Simulation summary

According to LDA, a neutral antimony monovacancy (V_Sb) in In3SbSe2 (I4/mmm, no. 139) (30-atom host supercell) has a density of states N(E) averaged over approximately EF ± 0.4 eV of 0.309 states/eV per atom.
At the r²SCAN level, Ir substituting for Co (next to 12 Co) in Co7Ni (Fm-3m) (1.79% Ir) shows a density of states N(E) averaged over approximately EF ± 0.4 eV of 0.873 states/eV per atom, a DOS spin polarization near EF of -69.55 %, a net spin magnetic moment per cell of 108.2 μ_B and a largest on-site spin moment of 1.970 μ_B.
At the PBEsol level, Ni substituting for Sn (10-fold site) in Pt2Sn3 (P63/mmc) (16.7% Ni) shows a density of states N(E) averaged over approximately EF ± 0.4 eV of 0.574 states/eV per atom, a DOS spin polarization near EF of -15.28 %, a net spin magnetic moment per cell of 0.611 μ_B and a largest on-site spin moment of 0.425 μ_B.
According to r2SCAN+D3(BJ)-ATM, indium at the gold position (In_Au) in AuCu2Zn (I4/mmm, no. 139) (1 of 8 replaced) has a density of states N(E) averaged over approximately EF ± 0.4 eV of 0.284 states/eV per atom.
At the r2SCAN+SOC level, HfMo2N3 (P6322) shows a density of states N(E) averaged over approximately EF ± 0.4 eV of 0.403 states/eV per atom.
At the HSE06 level, In3NAsSb (Cm, no. 8) shows a density of states N(E) averaged over approximately EF ± 0.4 eV of 0.133 states/eV per atom.
At the HSE06 level, Ti2Mo2N3 (I4/mmm, no. 139) shows a density of states N(E) averaged over approximately EF ± 0.4 eV of 0.314 states/eV per atom.
At the HSE06 level, W2Ru3Co3 (P-6m2, no. 187) shows a density of states N(E) averaged over approximately EF ± 0.4 eV of 0.456 states/eV per atom.
According to r²SCAN, gold at the nickel position (Au_Ni) in Zr3CoNiSi3 (Amm2, no. 38) (1 of 6 replaced) has a density of states N(E) averaged over approximately EF ± 0.4 eV of 0.627 states/eV per atom.
At the PBEsol level, a neutral titanium monovacancy (V_Ti) (next to 2 Ag, 7 Cu and 3 Ti) in Ti3AgCu4 (Pmm2, no. 25) (32-atom host supercell) shows a density of states N(E) averaged over approximately EF ± 0.4 eV of 0.846 states/eV per atom.
At the LAK level, RhPd7 (Fm-3m, no. 225) shows a density of states N(E) averaged over approximately EF ± 0.4 eV of 1.620 states/eV per atom.
According to PBEsol, Co2Pt3Ni4 (C2/m, no. 12) has a density of states N(E) averaged over approximately EF ± 0.4 eV of 1.211 states/eV per atom, a DOS spin polarization near EF of -52.39 % and a largest on-site spin moment of 1.867 μ_B.
According to r²SCAN, a neutral palladium monovacancy (V_Pd) (site 1 of 5) in Mn3Pd12Sb (P4/mmm, no. 123) (32-atom host supercell) has a density of states N(E) averaged over approximately EF ± 0.4 eV of 0.652 states/eV per atom, a DOS spin polarization near EF of -11.47 %, a net spin magnetic moment per cell of 29.21 μ_B and a largest on-site spin moment of 4.332 μ_B.
At the PBEsol level, Ca substituting for Ta in Ta2AlC MAX phase (P63/mmc) (1 in 16) shows a density of states N(E) averaged over approximately EF ± 0.4 eV of 0.304 states/eV per atom.
According to HSEsol, a neutral Mg vacancy in Ca2Mg6Y (P6/mmm) (27-atom cell) has a density of states N(E) averaged over approximately EF ± 0.4 eV of 0.682 states/eV per atom.
At the OFR2 level, Sc5SiS5 (C2/m, no. 12) shows a density of states N(E) averaged over approximately EF ± 0.4 eV of 0.224 states/eV per atom.